DFT results

| Crystal | Symmetry | Method | Remark | Result |
|---|---|---|---|---|
| defect chalcopyrite ZnAl2Se4 | - | r²SCAN | signs depend on the cell's orientation | ions' part of the Pockels coefficient (r41) -0.23 pm/V; ions' part of the Pockels coefficient (r63) -0.08 pm/V; ions' part of the Pockels coefficient (r51) 0.05 pm/V; ions' part of the Pockels coefficient (r13) -0.04 pm/V |
| MgZn4Se5 | P3m1 | r²SCAN | signs depend on the cell's orientation | ions' part of the Pockels coefficient (r33) 0.05 pm/V; ions' part of the Pockels coefficient (r13) -0.18 pm/V; ions' part of the Pockels coefficient (r51) -0.03 pm/V; ions' part of the Pockels coefficient (r22) 0.10 pm/V |
| Dy3GaO6 | Cmc21, No. 36 | r²SCAN | signs depend on the cell's orientation | ions' part of the Pockels coefficient (r33) 1.47 pm/V; ions' part of the Pockels coefficient (r23) -0.80 pm/V; ions' part of the Pockels coefficient (r51) -0.67 pm/V; ions' part of the Pockels coefficient (r13) -0.47 pm/V; ions' part of the Pockels coefficient (r42) -0.44 pm/V |
| BiMg2GaO6 | R3 | r²SCAN | signs depend on the cell's orientation | ions' part of the Pockels coefficient (r13) 2.76 pm/V; ions' part of the Pockels coefficient (r11) -0.22 pm/V; ions' part of the Pockels coefficient (r22) -0.01 pm/V; ions' part of the Pockels coefficient (r33) 1.50 pm/V; ions' part of the Pockels coefficient (r51) 0.11 pm/V; ions' part of the Pockels coefficient (r41) 0.10 pm/V |
| Cu4Ga3AlSe8 | P1, No. 1 | r²SCAN | signs depend on the cell's orientation | ions' part of the Pockels coefficient (r21) 0.49 pm/V; ions' part of the Pockels coefficient (r31) -0.47 pm/V; ions' part of the Pockels coefficient (r62) 0.41 pm/V; ions' part of the Pockels coefficient (r53) -0.40 pm/V; ions' part of the Pockels coefficient (r63) 0.39 pm/V; ions' part of the Pockels coefficient (r41) 0.35 pm/V |
| InSbS | Cm, No. 8 | r2SCAN and r2SCAN+rVV10 | signs depend on the cell's orientation | ions' part of the Pockels coefficient (r33) -3.46 pm/V; ions' part of the Pockels coefficient (r51) -4.84 pm/V; ions' part of the Pockels coefficient (r42) -3.21 pm/V; ions' part of the Pockels coefficient (r21) -2.94 pm/V; ions' part of the Pockels coefficient (r13) -1.39 pm/V; ions' part of the Pockels coefficient (r23) -2.15 pm/V |
| Zn8Se7S | F-43m, No. 216 | r²SCAN | signs depend on the cell's orientation | ions' part of the Pockels coefficient (r41) 0.26 pm/V |
| ZnInGaTe2Se2 | P1, No. 1 | r2SCAN and r2SCAN+rVV10 | signs depend on the cell's orientation | ions' part of the Pockels coefficient (r52) -0.67 pm/V; ions' part of the Pockels coefficient (r41) -0.73 pm/V; ions' part of the Pockels coefficient (r63) -0.19 pm/V; ions' part of the Pockels coefficient (r43) -0.51 pm/V; ions' part of the Pockels coefficient (r22) -0.39 pm/V; ions' part of the Pockels coefficient (r32) -0.15 pm/V |
| AlN | R3m, No. 160 | r²SCAN | signs depend on the cell's orientation | ions' part of the Pockels coefficient (r33) -1.21 pm/V; ions' part of the Pockels coefficient (r13) 0.58 pm/V; ions' part of the Pockels coefficient (r51) 0.50 pm/V; ions' part of the Pockels coefficient (r22) -0.14 pm/V |
| Sr4OBr6 | P63mc, No. 186 | r2SCAN and r2SCAN+rVV10 | signs depend on the cell's orientation | ions' part of the Pockels coefficient (r51) -0.48 pm/V; ions' part of the Pockels coefficient (r13) -0.17 pm/V; ions' part of the Pockels coefficient (r33) -0.21 pm/V |
| MgZn2BeO4 | I-42m, No. 121 | r²SCAN | signs depend on the cell's orientation | ions' part of the Pockels coefficient (r63) -0.99 pm/V; ions' part of the Pockels coefficient (r41) -0.80 pm/V |
| MgInAlO4 | P4122 | r²SCAN | signs depend on the cell's orientation | ions' part of the Pockels coefficient (r41) 0.02 pm/V |
| Ba3Pb2(BO3)3Br | C2221, No. 20 | r²SCAN | signs depend on the cell's orientation | ions' part of the Pockels coefficient (r52) 0.81 pm/V; ions' part of the Pockels coefficient (r41) 0.79 pm/V; ions' part of the Pockels coefficient (r63) 0.37 pm/V |
| W3MoSe8 | P-6m2, No. 187 | r2SCAN and r2SCAN+rVV10 | signs depend on the cell's orientation | ions' part of the Pockels coefficient (r22) 0.01 pm/V |
| W3Te2Se4 | P-6m2, No. 187 | r2SCAN and r2SCAN+rVV10 | signs depend on the cell's orientation | ions' part of the Pockels coefficient (r22) -0.03 pm/V |
| InNbB2O6 | Pmn21 | r²SCAN | signs depend on the cell's orientation | ions' part of the Pockels coefficient (r51) -11.2 pm/V; ions' part of the Pockels coefficient (r33) -4.28 pm/V; ions' part of the Pockels coefficient (r42) -1.72 pm/V; ions' part of the Pockels coefficient (r23) 1.10 pm/V; ions' part of the Pockels coefficient (r13) 0.57 pm/V |